LDA predicts that W3Ta5 [Im-3m] (remark: doubtful: it includes the strain energy of another functional's geometry) has a mixing energy relative to W and Ta in the Im-3m structure of -77.17 meV atom⁻¹.